DFT results

We ran r²SCAN on As impurity at the Sigma 3 (111) symmetric tilt boundary about [11̄0] in bcc Mo (solute concentration at the boundary of 1 atom/0.69 nm²) (remark: not checked against measurements) and found that its free-surface segregation energy from a substitutional site in bulk Mo (negative if bound) (solute left where the cleavage finds it) is -1.54 eV.